Within PBE+D4, ordered K$_{2}$Se$_{2.5}$S$_{0.5}$ (space group Cm) (remark: doubtful: it includes the strain energy of another functional's geometry) is found to have an energy of mixing from K2S3 and K2Se3 in the Cmc21 structure of 19.21 meV/atom.